First-principles data

- Si(110), with one H on each top Si atom, then modified (added HCl: 3.2 per nm²), recoil ejection of Cl from the surface, kick along the outward normal to the Cl atom, which has 1 Cl-Si bond to the surface and is outermost, 1.25 nm² cell at 0 K: r2SCAN molecular dynamics (remark: not checked against measurements) estimated final outward KE of escaped Cl2(SiH) following a recoil of 5.304 eV 0.00 eV, outward E_kin of Cl after escape (estimate for 6.583 eV recoil) 0.48 eV